First-principles data

Calculations on the Mg-Rh compound MgRh₂ (P6₃/mmc, #194) with r2SCAN+rVV10 yield a bulk modulus of 174 GPa. With r2SCAN+rVV10, we obtain for the (100) surface of Pd-Cd-In compound Pd₅Cd₂In (I4/mmm, #139) a work function of 4.5 eV. With r2SCAN+rVV10, we obtain for Rh2In2Sn (P-3m1) a net moment of 0.0 μB per atom. With DFT-r2SCAN, we obtain for Cs₃Nd(PO₄)₂ (P2₁/m, #11) (remark: 4f levels left out) a theoretical band gap of 5.4 eV. With r2SCAN, harmonic, we obtain for double perovskite Ba₂YSbO₆ a top of the phonon spectrum by r2SCAN of 760 cm⁻¹, a lowest phonon among the waves that double the cell (negative if imaginary) by r2SCAN of 80 cm⁻¹, a ratio of the lowest phonon gap's upper edge to its lower (1 if there is no gap) by r2SCAN of 1.13 and a frequency of the octahedra's tilt by r2SCAN (negative if imaginary) of 25.9 cm⁻¹. With r2SCAN+rVV10, we obtain for Ag₂HgGeTeS₃ (Cm, #8) a density of 6.06 g/cm³, an energy above competing phases of 41 meV/atom and a cohesive energy of 3.08 eV/atom. Calculations on the Np-Ni-Ir compound Np₂NiIr₃ (R3̄m, #166) with DFT-r2SCAN yield a volume of 17 Å³ per atom. Calculations on CsK(ClO4)2 (R-3m) with DFT-r2SCAN yield an energy of formation of -0.7 eV per atom. Calculations on magnesium niobium nitride (MgNbN₂) (R3̄m, #166) with Meep, on r2SCAN yield a contrast of the mask's dense lines of 99.4 % and a mask's difference in best focus between two pitches of 14.6 nm. With r2SCAN with independent particles and HSE06's gap, at long wavelengths, we obtain for Ca(N₃)₂ (Fddd, #70) a long-wave birefringence by independent particles of 0.671 and a long-wave refractive index by independent particles of 1.93. With r2SCAN+U, we obtain for CaCo2Mn2O8 (Imm2) a theoretical least direct gap of 1.92 eV. With DFT-r2SCAN, we obtain for BiGaTeO₆ (P312, #149) a lattice thermal conductivity in its best direction at 300 K by the Boltzmann equation in r2SCAN of 5.96 W/(m K). Calculations on Cs2Zn3F8 (C2/m) with DFT-HSE06 yield a net moment of 0.0 μB per atom. With DFT-r2SCAN, we obtain for YMoN2 (P-1) a bulk modulus of 231 GPa. With r2SCAN+rVV10, with independent particles, we obtain for Sn (Fm-3m) a film's extinction coefficient k at 193 nm of 2.03, a film's refractive index n at 193 nm of 0.17 and a thickness for an optical density of 3 at 193 nm of 60 nm. With DFT-r2SCAN, we obtain for the Mg-Mn-Ni compound Mg₃MnNi₈ (R3m, #160) a volume of 13 Å³ per atom.